[r²SCAN] trigonal Li₂CaO₂ (P3̄m1): self-trapping energy E_ST of a hole = 0.44 eV, separation between the STH level and the top of the valence band = 1.46 eV
[r2SCAN+rVV10] monoclinic scandium oxyfluoride (P2₁/c): self-trapping energy E_ST of a hole = 0.72 eV, separation between the STH level and the top of the valence band = 2.19 eV
[r2SCAN+rVV10] tetragonal CsCeO₂F (P4/mmm): self-trapping energy E_ST of a hole = 0.34 eV, separation between the STH level and the top of the valence band = 1.25 eV
[r²SCAN] Cs2NiF6 (Fm-3m): self-trapping energy E_ST of a hole = 0.71 eV, separation between the STH level and the top of the valence band = 1.59 eV
[r²SCAN] monoclinic potassium nitrite (KNO₂) (P2₁/c): self-trapping energy E_ST of a hole = 1.47 eV, separation between the STH level and the top of the valence band = 3.04 eV
[r2SCAN+rVV10] portlandite calcium hydroxide: self-trapping energy E_ST of a hole = 0.82 eV, separation between the STH level and the top of the valence band = 2.45 eV
[r2SCAN+rVV10] SrBiO2Cl (Cmcm): self-trapping energy E_ST of a hole = 0.33 eV, separation between the STH level and the top of the valence band = 0.91 eV
[r²SCAN] tetragonal NaLiMoO₄ (P4₁22): self-trapping energy E_ST of a hole = 0.85 eV, separation between the STH level and the top of the valence band = 2.31 eV
[r²SCAN] orthorhombic bismuth phosphate (BiPO₄) (Pbcn): self-trapping energy E_ST of a hole = 0.56 eV, separation between the STH level and the top of the valence band = 2.26 eV
[r²SCAN] rhombohedral LuYAl₂O₆ (R3): self-trapping energy E_ST of a hole = 0.54 eV, separation between the STH level and the top of the valence band = 1.75 eV
[r²SCAN] K2NiF4-type K₂MgF₄: self-trapping energy E_ST of a hole = 1.53 eV, separation between the STH level and the top of the valence band = 4.22 eV, hole polaron migration barrier = 0.23 eV
[r²SCAN] tetrarooseveltite (bismuth arsenate): self-trapping energy E_ST of a hole = 0.18 eV, separation between the STH level and the top of the valence band = 1.52 eV
[r²SCAN] rhombohedral Ba₂BiInO₆ (R3̄): self-trapping energy E_ST of a hole = 0.19 eV, separation between the STH level and the top of the valence band = 0.85 eV
[r²SCAN] orthorhombic lithium tetrachlorozincate (Li₂ZnCl₄) (Cmmm): self-trapping energy E_ST of a hole = 0.81 eV, separation between the STH level and the top of the valence band = 2.33 eV
[r²SCAN] Na2ZnCl4 (Pnma): self-trapping energy E_ST of a hole = 0.98 eV, separation between the STH level and the top of the valence band = 2.90 eV
[r²SCAN] rock-salt BaO (Fm-3m): self-trapping energy E_ST of a hole = 0.15 eV, separation between the STH level and the top of the valence band = 1.07 eV